First-principles data

Free holes in Au$_{5}$Cs$_{7}$O$_{2}$ (space group Immm, orthorhombic) was studied in r2SCAN + spin-orbit coupling (remark: The undoped crystal's own electrons and holes change the coefficient by 10 μV/K or more up to 10¹⁹ per cm³ at 900 K, and the second set's often at heavier doping and lower temperature too. Those values, of which some even have their sign reversed, hang on the gap, and on giving electrons and holes the same relaxation time. r2SCAN usually makes a gap too narrow. HSE06 gives these bands a gap of 1.71 eV), where its thermoelectric power at 900 K and a carrier density of 1e+18 cm⁻³ equals -285 μV K⁻¹, its thermoelectric power at 900 K and a carrier density of 1e+19 cm⁻³ equals 447 μV K⁻¹, its thermoelectric power at 900 K and a carrier density of 1e+20 cm⁻³ equals 296 μV K⁻¹ and its thermoelectric power at 900 K and a carrier density of 1e+21 cm⁻³ equals 89 μV K⁻¹.
Free holes in PrLiGe (space group P-62m, hexagonal) was studied in r2SCAN + spin-orbit coupling (remark: The undoped crystal's own electrons and holes change the coefficient by 10 μV/K or more up to 10²⁰ per cm³ at 300 K, up to 10²⁰ at 600 K and up to 10²¹ at 900 K, and the second set's often at heavier doping and lower temperature too. Those values, of which some even have their sign reversed, hang on the overlap, and on giving electrons and holes the same relaxation time. r2SCAN can close a real gap. In the DFT code and without spin-orbit coupling, HSE06 gives these bands no gap), where its thermoelectric power at 900 K and a carrier density of 1e+18 cm⁻³ equals -28 μV K⁻¹, its thermoelectric power at 900 K and a carrier density of 1e+19 cm⁻³ equals -24 μV K⁻¹, its thermoelectric power at 900 K and a carrier density of 1e+20 cm⁻³ equals 19 μV K⁻¹ and its thermoelectric power at 900 K and a carrier density of 1e+21 cm⁻³ equals 122 μV K⁻¹.
Within r2SCAN + spin-orbit coupling, electrons in ScSiTe3 (space group P-31m) (remark: The undoped crystal's own electrons and holes change the coefficient by 10 μV/K or more up to 10¹⁸ per cm³ at 600 K and up to 10¹⁹ at 900 K, and the second set's often at heavier doping and lower temperature too. Those values, of which some even have their sign reversed, hang on the gap, and on giving electrons and holes the same relaxation time. r2SCAN usually makes a gap too narrow. HSE06 gives these bands a gap of 0.97 eV) is found to have a thermoelectric power at 900 K and a carrier density of 1e+18 cm⁻³ of 16 μV K⁻¹, a thermoelectric power at 900 K and a carrier density of 1e+19 cm⁻³ of -323 μV K⁻¹, a thermoelectric power at 900 K and a carrier density of 1e+20 cm⁻³ of -297 μV K⁻¹ and a thermoelectric power at 900 K and a carrier density of 1e+21 cm⁻³ of -114 μV K⁻¹.
Within HSE06 + spin-orbit coupling, holes in TlBe2F5 (space group C2/c) is found to have a thermoelectric power at 900 K and a carrier density of 1e+18 cm⁻³ of 843 μV K⁻¹, a thermoelectric power at 900 K and a carrier density of 1e+19 cm⁻³ of 644 μV K⁻¹, a thermoelectric power at 900 K and a carrier density of 1e+20 cm⁻³ of 446 μV K⁻¹ and a thermoelectric power at 900 K and a carrier density of 1e+21 cm⁻³ of 245 μV K⁻¹.
Within HSE06, mobile holes (h⁺) in O₆Pb₂SbTm (space group R3̄) is found to have a thermoelectric power at 900 K and a carrier density of 1e+18 cm⁻³ of 763 μV K⁻¹, a thermoelectric power at 900 K and a carrier density of 1e+19 cm⁻³ of 564 μV K⁻¹, a thermoelectric power at 900 K and a carrier density of 1e+20 cm⁻³ of 367 μV K⁻¹ and a thermoelectric power at 900 K and a carrier density of 1e+21 cm⁻³ of 180 μV K⁻¹.
Mobile electrons in Ir$_{2}$ZnS$_{4}$ (space group Fd-3m, cubic) was studied in r2SCAN + spin-orbit coupling (remark: The undoped crystal's own electrons and holes change the coefficient by 10 μV/K or more up to 10¹⁸ per cm³ at 900 K, and the second set's often at heavier doping and lower temperature too. Those values hang on the gap, and on giving electrons and holes the same relaxation time. r2SCAN usually makes a gap too narrow. HSE06 gives these bands a gap of 2.13 eV), where its thermoelectric power at 900 K and a carrier density of 1e+18 cm⁻³ equals -724 μV K⁻¹, its thermoelectric power at 900 K and a carrier density of 1e+19 cm⁻³ equals -556 μV K⁻¹, its thermoelectric power at 900 K and a carrier density of 1e+20 cm⁻³ equals -360 μV K⁻¹ and its thermoelectric power at 900 K and a carrier density of 1e+21 cm⁻³ equals -178 μV K⁻¹.
Mobile electrons in ZrP$_{2}$O$_{6}$F$_{2}$ (space group P-3m1, trigonal) was studied in r2SCAN + spin-orbit coupling, where its thermoelectric power at 900 K and a carrier density of 1e+18 cm⁻³ equals -709 μV K⁻¹, its thermoelectric power at 900 K and a carrier density of 1e+19 cm⁻³ equals -511 μV K⁻¹, its thermoelectric power at 900 K and a carrier density of 1e+20 cm⁻³ equals -314 μV K⁻¹ and its thermoelectric power at 900 K and a carrier density of 1e+21 cm⁻³ equals -138 μV K⁻¹.
Mobile electrons in zinc germanium nitride (space group P2$_{1}$/c, monoclinic) was studied in HSE06 + spin-orbit coupling, where its thermoelectric power at 900 K and a carrier density of 1e+18 cm⁻³ equals -448 μV K⁻¹, its thermoelectric power at 900 K and a carrier density of 1e+19 cm⁻³ equals -255 μV K⁻¹ and its thermoelectric power at 900 K and a carrier density of 1e+20 cm⁻³ equals -96 μV K⁻¹.